First-principles data

With r2SCAN meta-GGA, we obtain for a-InGaZnO (In:Ga:Zn = 2:3:1) with one O atom replaced by N (O site originally coordinated by Ga (1.98 Å) and three In (2.14, 2.20 and 2.28 Å)) (remark: a learned potential made the glass; not checked against measurements, and a related check on crystals missed; a single hole may be bound too weakly; one site in one model) a donor ionization energy (0/+) of 0.26 eV, an acceptor level (-/0) below Ec of 1.06 eV, a donor level (0/+) above Ev of 1.08 eV and an acceptor ionization energy (-/0) of 0.29 eV. With r2SCAN + T-matrix and Boltzmann transport, we obtain for an Al-for-Si substitution (Al_{Si}) in zincblende SiC (defects of charge -1, ignoring scattering from mobile carriers) (remark: this method missed its lab check on dopants that give free carriers; the defect's scattering is probably a little low) a defect concentration at which κ_latt(300 K) is 10% below its defect-free value of 7.1e+19 cm⁻³.